When the (100) surface of Y11Ni4In9 (Cmmm) (ending in half a plane of Y over Y) is calculated with r2SCAN meta-GGA, the outer atoms move out from slab middle (Y) is -0.16 Å.